First-principles data

## BiGaSe3 (P21/m), (010) surface, 7.8 Å film
r2SCAN results
remark: doubtful: the cells may differ in a second way, such as a distortion that only some of them made, so their differences needn't come from the stated change
E_vac − E_CBM: 3.91 eV